Calculated properties

crystal; symmetry; case; method; remark; result
Ti; #194; freestanding NW (wire axis ∥ [2-1-10], D = 0.61 nm), periodic cell containing 5 atoms; r2SCAN; "partly reconstructed from the ideal cut; magnetic here, unlike the bulk, perhaps spuriously; a lower magnetic state may have been missed"; "highest atom-resolved magnetic moment 1.71 μ_B; algebraically smallest magnetic moment on any atom (largest moment defined as positive) -0.48 μ_B; summed site magnetic moments Σm_i per 5-atom cell 1.55 μ_B"
Br/InP(110) with 2.7 Br atoms nm⁻² adsorbed on the originally clean surface; -; removal of one surface atom as InBr(g), 1.47 nm² supercell; r2SCAN+rVV10; "not checked against measurements; a rebuilt layer, which a real surface needn't reach; an upper bound"; lowest-energy removal cost among the sites examined, any ligands taken off the surface 2.67 eV
(2×1)-reconstructed silicon (100) surface with one bromine atom bonded to each dimer atom; -; one impact of a neutral 50 eV Ar atom, incidence at 75° to the normal, projectile path 1.18 Å from Br raised 2.1 Å above the top and 0.66 Å from Br raised 2.1 Å above the top, 0 K slab, depths from the highest atom of the host, negative above it; r2SCAN molecular dynamics; one trajectory, not a mean; "ΔE_pot at 0.8 fs -0.02 eV; ΔE_pot at 5 fs -0.02 eV; ΔE_pot at 9.2 fs -0.02 eV; ΔE_pot at 13.4 fs -0.03 eV; ΔE_pot at 17.6 fs -0.03 eV; ΔE_pot at 21.7 fs -0.02 eV"
WN; #221; Ar_{i} diffusion, at the highest saddle point of the 3D migration path, Ar with 6 N and 5 W neighbors and host N off-site, while at the energy minimum Ar displaces one N and sits on its site; r2SCAN; -; "d_min(Ar-N) 2.29 Å; d_min(Ar-W) 2.56 Å; d(Ar–V_N) with the vacancy at the nearest ideal N site 1.47 Å"
gallium zinc oxide (amorphous, 2 Ga per 1 Zn); -; "O atom (bonded to 1 Ga and 2 Zn; 3.69 Å from the defect) at an O vacancy holding one H (charge +1; as H on metal; the missing O was bonded to 2 Ga and 1 Zn; nearest metals Ga at 1.6 Å, Zn at 1.9 Å, Ga at 2.1 Å, Zn at 3.4 Å and Zn at 3.7 Å)"; r2SCAN; "not checked against measurements; a learned potential made the glass; without the cell's charged background, about 0.2 eV higher per unit of positive charge; with the core hole its sign may differ"; "initial-state oxygen 1s core-electron binding energy minus its mean value in the film without defects -0.60 eV; initial-state chemical shift of the O 1s XPS binding energy from the same atom's defect-free value -0.36 eV"
gallium zinc oxide (amorphous, 1 Ga per 2 Zn); -; Ga atom (bonded to 4 O at 1.82 to 1.92 Å) (the lower in coupling of 2 such), defect-free, melt-quenched sample 6; r2SCAN; "such values missed their lab check; a learned potential made the glass"; "⁷¹Ga quadrupolar coupling constant C_Q -14.2 MHz; EFG tensor asymmetry 0.34"
bixbyite Y2O3; -; copper substitutional on yttrium, charge +1, spin 1/2, on the Y site with 6 O at a mean 2.28 Å, about C1 symmetry, nucleus: Y with 6 O at 2.21 to 2.37 Å, 2.37 Å from the atom with the most spin; PBEsol on HSE06 geometries; -; net unpaired spin inside the atomic Voronoi polyhedron -0.004 electrons
H3O⁺-mediated Si–O bond hydrolysis in Si(OH)F2–OSiH3 (SiO2 cluster model) in aqueous solution; -; +1 explicit H2O, [etchant] = 1 M, associative route; ωB97M-V/C-PCM//B3LYP-D4; "this method missed its lab check; with so few waters the separated reactants lie too high, so the etchant seems too reactive"; "ΔGRC relative to isolated reactants (T = 25 °C) 32.5 kJ/mol; Gibbs free energy of the first transition state (Si-O bond formation) relative to the separated reactants at 25 °C 62.8 kJ/mol; Gibbs free energy of the first intermediate (adduct) relative to the separated reactants at 25 °C 61.6 kJ/mol; Gibbs free energy of the second transition state (H transfer) relative to the separated reactants at 25 °C 104.3 kJ/mol; free energy of intermediate 2 (an adduct) with respect to the isolated reactants at 25 °C 75.4 kJ/mol; G_rel of the 3rd TS (Si–O bond scission with H transfer, T = 25 °C, zero at isolated reactants) 79.7 kJ/mol"